Calculated properties

1. PdPtGe (P4/nmm), (100) surface, 9.6 Å film: WC+SOC (remark: doubtful) density of electronic states g(E) within roughly 0.2 eV on either side of the Fermi level 0.408 states/eV per atom
2. Mg3Rh4V (110) surface (P4/mmm), 10.8 Å thick layer: DFT (r2SCAN) density of electronic states g(E) within roughly 0.2 eV on either side of the Fermi level 0.547 states/eV per atom, degree of spin polarisation around EF 3.25 %, maximum site-projected spin moment 1.576 μB
3. AgAl3Ta2 (10-10) surface (P6_3/mmc), 13.4 Å thick layer: SOGGA density of electronic states g(E) within roughly 0.2 eV on either side of the Fermi level 0.380 states/eV per atom
4. Ca3Mg2Zn2, thin film exposing the (100) face, ≈11-Å-thick layer, indices in the ordered crystal's lattice basis: hybrid DFT (HSE06) density of electronic states g(E) within roughly 0.2 eV on either side of the Fermi level 0.648 states/eV per atom
5. Ir2Ni (001) surface (I4/mmm), 10.8 Å thick layer: DFT (r2SCAN) density of electronic states g(E) within roughly 0.2 eV on either side of the Fermi level 1.442 states/eV per atom
6. GeTe (P3m1): DFT (LDA) density of electronic states g(E) within roughly 0.2 eV on either side of the Fermi level 0.150 states/eV per atom, mean Fermi speed 4.741 10⁵ m/s
7. TiTcCoSn (F-43m), (110) surface, 8.7 Å film: DFT-PBEsol density of electronic states g(E) within roughly 0.2 eV on either side of the Fermi level 0.799 states/eV per atom
8. Ca3GaZn2 (110) surface (P4/mmm), 7.6 Å thick layer: N12 (remark: doubtful) density of electronic states g(E) within roughly 0.2 eV on either side of the Fermi level 0.863 states/eV per atom
9. ordered ZrSe0.75Te1.25 (Pm), ultrathin sheet, 2-layer: r2SCAN+SOC density of electronic states g(E) within roughly 0.2 eV on either side of the Fermi level 0.128 states/eV per atom
10. TiSi2-type Ge2Ti (010) surface, 8.5 Å thick layer: DFT (r2SCAN) density of electronic states g(E) within roughly 0.2 eV on either side of the Fermi level 0.483 states/eV per atom
11. PtAl3 (Pnma), (100) surface, 3.4 Å film: DFT (r2SCAN) (remark: doubtful) density of electronic states g(E) within roughly 0.2 eV on either side of the Fermi level 0.419 states/eV per atom
12. SrNiCuSi (R3m), (11-20) surface, 8.1 Å film: hybrid DFT (HSE06) density of electronic states g(E) within roughly 0.2 eV on either side of the Fermi level 0.399 states/eV per atom
13. BPd6Y2 (0001) surface (R-3m), 18.5 Å thick layer: DFT (r2SCAN) density of electronic states g(E) within roughly 0.2 eV on either side of the Fermi level 0.455 states/eV per atom
14. SrIrGe3 (I4mm), (100) surface, 13.3 Å film: SG4 density of electronic states g(E) within roughly 0.2 eV on either side of the Fermi level 0.450 states/eV per atom
15. CHf2Sb (11-20) surface (P6_3/mmc), 8.4 Å thick layer: BEEF-vdW density of electronic states g(E) within roughly 0.2 eV on either side of the Fermi level 0.405 states/eV per atom
16. Ag3Au8In2 (110) surface (Cmmm), 14.0 Å thick layer: hybrid DFT (HSE06) (remark: doubtful) density of electronic states g(E) within roughly 0.2 eV on either side of the Fermi level 0.261 states/eV per atom
17. AlMg3Y3Zn2 (10-10) surface (P-62m), 13.1 Å thick layer: hybrid DFT (HSE06) density of electronic states g(E) within roughly 0.2 eV on either side of the Fermi level 0.644 states/eV per atom
18. CN2VZr2 (010) surface (Imm2), 6.7 Å thick layer: AM05 density of electronic states g(E) within roughly 0.2 eV on either side of the Fermi level 0.336 states/eV per atom, degree of spin polarisation around EF 17.49 %, maximum site-projected spin moment 0.698 μB
19. GaIn5Y6 (010) surface (Cmmm), 15.6 Å thick layer: DFT (LDA) density of electronic states g(E) within roughly 0.2 eV on either side of the Fermi level 0.753 states/eV per atom
20. AgInSr (P-62m): DFT-PBEsol density of electronic states g(E) within roughly 0.2 eV on either side of the Fermi level 0.614 states/eV per atom, arithmetic mean of the Voigt and Reuss shear moduli 23.11 GPa, Hill Young's modulus EH 59.26 GPa, elastic constant C11 70.43 GPa, elastic constant C12 28.22 GPa, elastic constant C13 35.03 GPa
21. Al3Rh (0001) surface (P6_3/mmc), 7.7 Å thick layer: BLYP density of electronic states g(E) within roughly 0.2 eV on either side of the Fermi level 0.579 states/eV per atom
22. LaMg3, thin film exposing the (0001) face, t ≈ 8 Å, outermost La atoms replaced with Sc: DFT (r2SCAN) (remark: doubtful) density of electronic states g(E) within roughly 0.2 eV on either side of the Fermi level 0.947 states/eV per atom
23. 1T-PdSe2 (P-3m1), ultrathin sheet, 3-layer: DFT (LDA) density of electronic states g(E) within roughly 0.2 eV on either side of the Fermi level 0.436 states/eV per atom
24. BiSc5 (100) surface (Cmmm), 6.7 Å thick layer: DFT-PBEsol density of electronic states g(E) within roughly 0.2 eV on either side of the Fermi level 1.906 states/eV per atom